When CuAgSiSe3 (space group P2_1) is calculated with HSE06, the mean distance from Cu to its 4 nearest neighbours is 2.445 Å and the mean distance from Ag to its 4 nearest neighbours is 2.669 Å.

We ran r2SCAN on Cu2CdGeS3Te (space group Cm) and found that its mean distance from Cu to its 4 nearest neighbours is 2.378 Å.

We ran HSE06 on Cu2ZnSiSTe3 (space group Cm) and found that its mean distance from Cu to its 4 nearest neighbours is 2.520 Å.

When Ca3FeCu2O6 (space group C2/m) is calculated with r2SCAN, the mean distance from Cu to its 4 nearest neighbours is 1.963 Å and the mean distance from Fe to its 4 nearest neighbours is 1.854 Å.

When CuAgAl2Br8 (space group C2) is calculated with r2SCAN, the mean distance from Cu to its 4 nearest neighbours is 2.462 Å and the mean distance from Ag to its 4 nearest neighbours is 2.700 Å.

We ran r2SCAN on CuAgCdSnSTe3 (space group P1) and found that its mean distance from Cu to its 4 nearest neighbours is 2.510 Å.

We ran r²SCAN+D3(BJ) on CuSe2O5 (space group C2/c) (remark: not the ground state) and found that its mean distance from Cu to its 4 nearest neighbours is 1.934 Å.

We ran r²SCAN+D3(BJ) on CuAgSe4O10 (space group P-1) and found that its mean distance from Cu to its 4 nearest neighbours is 1.932 Å.